First-principles data

Formula	System	Functional	Remark	Energy of mixing from PtS2 and PtSe2 as such sheets [meV/atom]
Pt₂Se₃S	ultrathin sheet	GGA-PBE	doubtful: the cell and its end members may not have kept one structure	3.313